DFT results

Calculations on a free-standing (110) film of 4 cation layers cut from rutile (P42/mnm) GeO2 (2×1 cell, with 1 × (O replaced by 2 F) on each face per 36 Å² cell) with r2SCAN+rVV10 (remark: not checked against measurements) yield a mean bond length in cation layer 1 (counted from the surface, mean of both faces) of 1.873 Å and a mean bond length in cation layer 2 (counted from the surface, mean of both faces) of 1.887 Å. With r2SCAN+rVV10, we obtain for a T-phase (P42/nmc) Hf0.5Zr0.5O2 (001) film with 6 layers of metal ions and vacuum on both sides ((hkl) in the 3.6 × 3.6 × 5.2 Å cell setting, Hf/Zr ordered in alternate planes, in-plane ε_xx = ε_yy = +1.5%, no adsorbates) (remark: not checked against measurements; it may have no barrier to the lower form; only metastable) a mean bond length in cation layer 1 (counted from the surface, mean of both faces) of 2.043 Å, a mean bond length in cation layer 2 (counted from the surface, mean of both faces) of 2.106 Å and a mean bond length in cation layer 3 (counted from the surface, mean of both faces) of 2.132 Å. Calculations on a free-standing (010) film of 6 cation layers cut from polar orthorhombic (Pca21) ZrO2 (polar axis c, with 2 HF taken up on each face per 27 Å² cell) with r2SCAN+rVV10 (remark: not checked against measurements) yield a mean bond length in cation layer 1 (counted from the surface, mean of both faces) of 2.120 Å, a mean bond length in cation layer 2 (counted from the surface, mean of both faces) of 2.150 Å and a mean bond length in cation layer 3 (counted from the surface, mean of both faces) of 2.150 Å. Calculations on a (100)-cut slab of alpha-PbO2-type SnO2 (Pbcn) with 3 cationic layers and vacuum on both sides (indexing cell: 4.7 × 5.7 × 5.2 Å, adsorbates: none) with r2SCAN+rVV10 (remark: not checked against measurements) yield a mean bond length in cation layer 1 (counted from the surface, mean of both faces) of 2.022 Å and a mean bond length in cation layer 2 (counted from the surface, mean of both faces) of 2.057 Å. With r2SCAN+rVV10, we obtain for a freestanding HfO2 thin film with (111) orientation and 5 cation layers derived from the R3 bulk structure (indexed on a 5.1 × 5.1 × 5.1 Å cell, with 2 × (O replaced by 2 F) on each face per 44 Å² cell, faces named by its polarization as cut) (remark: not checked against measurements; the film left that phase as it relaxed, and what it became depends on the search) a mean bond length in cation layer 1 (counted from the polarization's positive face) of 2.063 Å, a mean bond length in cation layer 2 (counted from the polarization's positive face) of 2.102 Å, a mean bond length in cation layer 3 (counted from the polarization's positive face) of 2.104 Å, a mean bond length in cation layer 4 (counted from the polarization's positive face) of 2.102 Å and a mean bond length in cation layer 5 (counted from the polarization's positive face) of 2.063 Å.